{"formula": "TiHf2VO8", "sg": "C222", "xc": "r2SCAN", "remark": "doubtful", "density of states within about 0.4 eV of the Fermi level [states/eV per atom]": 0.120}